Calculations on [In(C10H13N2O8)(H2O)] in water (capped trigonal prismatic, singlet, ligand bound by 2 amine N and 4 carboxyl O, protonated at carboxyl O; ligand, in any protonation state: ethylenediaminetetraacetate) with ωB97M-V/SMD//B3LYP-D4 with no outer waters yield a net atomic charge of indium from intrinsic atomic orbitals of 1.44 e, an intrinsic atomic orbital charge on the ethylenediaminetetraacetate ligand of -1.61 e, an IAO-derived charge of the aquo ligand of 0.17 e and a net atomic charge of the most positive H from IAO population analysis of 0.444 e.